Simulation summary

[r²SCAN+rVV10] unsaturated bond on a Si atom bonded to three other Si atoms, close to the interface of HfO2 on Si(001), 0.7 Å into the Si from interface 2, the lower (001) face of Si against HfO2, total charge 0, reaction: among the atoms of Si-H + HCl, a step that breaks Si-H, O-H and Hf-Cl and forms Si-Cl, Hf-Cl, Hf-H and H-H (remark: one path at one site in one model; not checked against measurements): IS energy vs. isolated neutral passivated site + HCl(g) = -0.69 eV, final-state energy E_FS measured from the neutral passivated site and gas-phase HCl at infinite separation = -0.83 eV
[harmonic transition-state theory on optB88-vdW//rev-vdW-DF2] reaction SiHCl3* → SiCl3* + H* on Si-terminated CoSi2(111) precovered with 6.3 CH2CHCH2 per nm², surface cell area 1.12 nm² (remark: the same calculation in rev-vdW-DF2 missed its lab check on clean surfaces' barriers; the barrier may be too high, as the path starts above the reactants' lowest state; the surface itself rearranges; the layer rearranges into a higher form than its reference, and a lower one may exist; the search may have missed a lower arrangement of the layer; the barrier may be too low, as DFT didn't follow the whole path; may be too fast, as any rise to the separated fragments isn't counted): log10 γ (reaction probability per gas-phase collision with the surface, no blocking by the layer, 300 °C) = -16.1